crystal & system & functional & remark & E_ads (negative for stable adsorption) [eV] \\
\hline
HCOOH adsorbed on low-cristobalite SiO2(101) with a surface F density of 4.9 nm⁻² & coverage 0.61 × 10¹⁴ cm⁻², molecular state & RPBE-D3//r2SCAN+rVV10 & not checked against measurements & -0.33 \\